As2O3 in Cc by DD-r2SCANH with spin-orbit coupling -> calculated energy gap 6.01 eV [expt.: As2O3 (phase not stated): band gap = 4.0 eV]
RbBr₂F in #194 by r2SCAN -> formation energy per atom -1.44 eV atom⁻¹